I<sub>6</sub>In<sub>3</sub>K<sub>2</sub>Li in C2/m / r2SCAN+rVV10 / calculated band gap 2.6 eV